Computed values

amorphous Si40C44H60 (SiC:H, [H] = 42 at.%), reaction Si-H + NH3 → Si-NH2 + H2 of one molecule with one Si-H bond, at one 1.48 Å bond picked as typical, with the attacked Si bonded to 1 H, 1 C and 2 Si, and the leaving H to 1 Si; PBE0-D3(BJ) on r²SCAN+rVV10 geometries (remark: not checked against measurements; the glass is a bond-switching model); reactant complex energy with respect to the isolated molecule and the empty glass -0.23 eV
porous low-k organosilicate glass (SiCOH) with two methyl groups per three Si atoms (simulated as Si27C18O45H54), reaction Si-O + HF → Si-F + H-O of one molecule with one Si-O bond, attack at the Si of one SiO3C1 unit, 1.62 Å bond taken as typical, leaving O shared by 2 Si with a bridging angle of 141°; rev-vdW-DF2 on r²SCAN+rVV10 geometries (remark: not checked against measurements; the glass is a bond-switching model); reactant complex energy with respect to the isolated molecule and the empty glass -0.39 eV
amorphous hydrogenated silicon carbonitride (a-SiCN:H) containing 39 at.% hydrogen (Si36N22C28H54 model), reaction Si-CH3 + HBr → Si-Br + CH4 of one molecule with one Si-CH3 bond, attack on Si bonded to 2 N and 2 C, cleaving one 1.87 Å bond to C that carries 3 H and 1 Si, at 110°, 111° and 113° to that bond, site chosen for low product energy; r²SCAN+rVV10 (remark: not checked against measurements; the glass is a bond-switching model); reactant complex energy with respect to the isolated molecule and the empty glass 0.26 eV
BPSG oxide with atomic ratios B/Si = 3/14 and P/Si = 2/14 (simulation cell Si28B6P4O75), reaction P=O + HF → P(F)-OH of one molecule with one P=O bond, one reacting P=O bond (1.45 Å, chosen for a low TS), attacked P center bonded to 4 O in all, the bond's O to 1 P; r²SCAN+rVV10 (remark: not checked against measurements; the glass is a bond-switching model); reactant complex energy with respect to the isolated molecule and the empty glass -0.71 eV